crystal & symmetry & system & functional & remark & net spin moment of the cell [μB] & largest spin moment on one atom [μB] \\
\hline
chromium(III) oxychloride (CrOCl) & - & Se-for-Cl substitution (Se$_{\mathrm{Cl}}$) in a sheet, 25% Se & PBE & - & 11 & 2.753 \\
rhombohedral Al$_2$InGaO$_6$ & R3, no. 146 & Zn-for-Ga substitution (Zn$_{\mathrm{Ga}}$), 1 in 4 & PBEsol & - & 0.999 & 0.095 \\
rhombohedral Mg$_2$TiGeO$_6$ & R3, no. 146 & neutral Mg vacancy (V$_{\mathrm{Mg}}$) (site 2 of 2), 40-atom cell & r2SCAN & - & 2 & 0.326 \\
monoclinic SrTiGeO$_5$ & P2$_1$/c, no. 14 & vanadium-for-Ge substitution, 1 in 4 & PBEsol & - & 1 & 0.417 \\
monoclinic Sc$_3$InGa$_2$N$_6$ & Cm, no. 8 & neutral Sc vacancy (V$_{\mathrm{Sc}}$) (site 2 of 3), 24-atom cell & r2SCAN & - & 3 & 0.529 \\
rhombohedral Li$_2$TaNbO$_6$ & R3, no. 146 & neutral Ta vacancy (V$_{\mathrm{Ta}}$), 40-atom cell & PBEsol & - & 5 & 0.792 \\
rhombohedral GaZnInO$_4$ & R3m, no. 160 & P-for-O substitution (P$_{\mathrm{O}}$) (next to 1 Ga and 3 In), 1 in 16 & LDA & doubtful & 0.345 & 0.173 \\
tetragonal ordered Ga$_{0.125}$Al$_{0.875}$As & P$\bar{4}$m2, no. 115 & Si-for-Al substitution (Si$_{\mathrm{Al}}$) (site 3 of 3), 1 in 14 & AM05 & doubtful & 0.001 & 0.000 \\
B2 ScRh & Pm-3m & neutral Rh-on-Sc antisite, 32-atom cell & LDA & doubtful: the moment doesn't fit the electron count, so bands are partly filled on this k-mesh & 1.079 & 0.253 \\
trigonal MgZn$_2$O$_3$ & P3m1, no. 156 & Cu-for-Mg substitution (Cu$_{\mathrm{Mg}}$) (site 1 of 2), 1 in 6 & PBE & - & 1 & 0.589 \\
monoclinic ordered Mg$_{0.875}$Zn$_{0.125}$O & P2/m, no. 10 & neutral Mg vacancy (V$_{\mathrm{Mg}}$) (site 2 of 5), 32-atom cell & r2SCAN & - & 2 & 0.278 \\
GeC3O8 & C2 & Sb substituting for C (site 2 of 2), 1 in 6 & r2SCAN & - & 1 & 0.237 \\